At the r2SCAN level, gallium-site bismuth (Bi_{Ga}) in beta-gallium oxide (space group C2/m) (Ga site surrounded by 6 O atoms averaging 2.00 Å away, m_tot(q = +1) = 1 μB, m_tot(q = 0) = 0 μB) (remark: such values missed their lab check) shows a reorganization energy in charge state +1, from the optimized geometry of charge state 0 of 0.84 eV, a Huang–Rhys factor S for relaxation in charge state +1 from the geometry of charge state 0 of 18, an effective phonon energy ħΩ in charge state +1, along the +1/0 configuration coordinate of 39 meV, a reorganization energy in charge state 0, from the optimized geometry of charge state +1 of 0.89 eV, a Huang–Rhys factor S for relaxation in charge state 0 from the geometry of charge state +1 of 19 and an effective phonon energy ħΩ in charge state 0, along the +1/0 configuration coordinate of 39 meV.